- Hf2CN (space group C2/m): r²SCAN density of states within about 0.4 eV of the Fermi energy 0.278 states/eV per atom
- Zr6CN3 (space group R3), neutral N vacancy (site 2 of 3), 30-atom cell: r²SCAN density of states within about 0.4 eV of the Fermi energy 0.574 states/eV per atom
- PbFCl-type BaFBr, substitutional Te on the Br site (Te_Br), 12.5% Te: PBEsol net μ_spin per cell 0.999 Bohr magnetons, maximum spin magnetic moment on a single atom 0.388 Bohr magnetons
- GeSiO4 (space group P-421m), (100) surface, 4.3 Å film: PBEsol EA 5.5 eV
- Hf3Zr2S9Se (space group Cm), sheet, 1 layer: r2SCAN+D3(BJ) ionization potential 6.5 eV
- ordered AlAs0.5Sb0.5(11-20) surface (space group R3m), 8.4 Å film: WC ionization potential 5.0 eV
- WGeSi (space group I4mm), (100) surface, 8.2 Å film: LDA (remark: doubtful: it includes the strain energy of another functional's geometry) specific surface energy 2.7 J m-2
- L12 FeNi3: LDA (remark: doubtful: it includes the strain energy of another functional's geometry) formation enthalpy 0.0 eV per atom
- InGaAlSb3 (space group Cm): PBEsol unit-cell edge length a 14.67 Å, cell length b 4.424 Å, unit cell dimension c 6.262 Å
- ScY3B8 (space group P6/mmm): LDA (remark: doubtful: it includes the strain energy of another functional's geometry) formation enthalpy -0.7 eV per atom
- cinnabar-phase cadmium telluride, substitutional Sb on the Te site (Sb_Te), 1 in 12: PBEsol (remark: doubtful: it includes the strain energy of another functional's geometry) substitution energy E_sub 1.2 eV
- NiPtCo(110) surface (space group I4mm), 9.3 Å film: r²SCAN work function 5.0 eV